First-principles data

crystal  case  method  remark  result
reaction MoHCp(CO)3* → MoCp(CO)3* + H* on Mo(110) precovered with 9.1 CO per nm²  1.75 nm² surface supercell  optB88-vdW//rev-vdW-DF2  the same calculation in rev-vdW-DF2 missed its lab check on clean surfaces' barriers; any barrier to entering the layer is left out  transition-state level on the energy profile, with the gas-phase reactant as zero -3.94 eV
reaction Ru(cod)(CO)3* → Ru(cyclo[CCH2CH2CHCHCH2CH2CH])(CO)3* + H* on Ru(0001) precovered with 1.3 cod per nm²  1.59 nm² cell, cod: 1,5-cyclooctadiene  RPBE//rev-vdW-DF2  only an estimate, as no saddle converged  transition-state level on the energy profile, with the gas-phase reactant as zero -0.13 eV; difference in gas-referenced transition-state energy between the covered and clean surfaces (covered − clean) 0.52 eV
CH3OH* dissociation to CH2OH* and H* on the Ir(111) surface at a Cp precoverage of 1.9 nm⁻²  1.61 nm² surface supercell  RPBE//rev-vdW-DF2  the layer has a lower arrangement that the search missed; any barrier to entering the layer is left out  transition-state level on the energy profile, with the gas-phase reactant as zero 0.99 eV
Ni(CH2CHCH2)2* → Ni(CH2CHCH2)* + CH2CHCH2* on Al/Ni-terminated NiAl(110) with 22.4 Ni/nm² preadsorbed  0.94 nm² surface supercell  rev-vdW-DF2  this method missed its lab check on clean surfaces' barriers; the barrier may be too high, as the path starts above the reactants' lowest state; the saddle has no imaginary mode on a rigid slab; the surface itself rearranges; the layer rearranges into a higher form than its reference, and a lower one may exist; the saddle is mainly another motion than the bond's breaking  transition-state level on the energy profile, with the gas-phase reactant as zero -2.96 eV
bond cleavage in CH3CH2I* to yield C2H5* and I* on Rh(111) with an acetylacetonate adlayer of 1.9 ligands nm⁻²  1.57 nm² cell, acac: acetylacetonate  rev-vdW-DF2  this method missed its lab check on clean surfaces' barriers; any barrier to entering the layer is left out  transition-state level on the energy profile, with the gas-phase reactant as zero -0.74 eV
the reaction Cu(iPr-amd)* → Cu(CH3CH(CH2)NC(CH3)NCH(CH3)CH3)* + H* on Al-terminated θ-CuAl2(001) precovered with 5.5 C2H5 per nm²  1.83 nm² cell, iPr-amd: N,N'-diisopropylacetamidinate  optB88-vdW//rev-vdW-DF2  the same calculation in rev-vdW-DF2 missed its lab check on clean surfaces' barriers; the surface itself rearranges; the layer rearranges into a higher form than its reference, and a lower one may exist  transition-state level on the energy profile, with the gas-phase reactant as zero -0.51 eV; difference in gas-referenced transition-state energy between the covered and clean surfaces (covered − clean) 2.41 eV
reaction Co(iPr-amd)2* → Co(CH3CH(CH2)NC(CH3)NCH(CH3)CH3)(iPr-amd)* + H* on Co/Si-terminated CoSi(100) precovered with 3.8 I per nm²  1.56 nm² cell, iPr-amd: N,N'-diisopropylacetamidinate  rev-vdW-DF2  this method missed its lab check on clean surfaces' barriers; the barrier may be too high, as the path starts above the reactants' lowest state; the search may have missed a lower arrangement of the layer; any barrier to entering the layer is left out  transition-state level on the energy profile, with the gas-phase reactant as zero -1.05 eV
Co(CO)3(NO)* dissociation to Co(CO)3* and NO* on the Si-terminated CoSi2(111) surface at a precoverage of 8.1 H nm⁻²  1.12 nm² surface supercell  optB88-vdW//rev-vdW-DF2  the same calculation in rev-vdW-DF2 missed its lab check on clean surfaces' barriers; counts from the reactant's rearranged layer; the top may be too high, as its layer is in a higher form than the reactant's; any barrier to entering the layer is left out; DFT didn't follow the whole path  transition-state level on the energy profile, with the gas-phase reactant as zero -0.19 eV
the reaction WCl6* → WCl5* + Cl* on Si-terminated tetragonal WSi2(112) precovered with 4.8 CH3 per nm²  1.24 nm² cell  optB88-vdW//rev-vdW-DF2  the same calculation in rev-vdW-DF2 missed its lab check on clean surfaces' barriers; the barrier may be too high, as the path starts above the reactants' lowest state; the layer rearranges into a higher form than its reference, and a lower one may exist; any barrier to entering the layer is left out  transition-state level on the energy profile, with the gas-phase reactant as zero -0.53 eV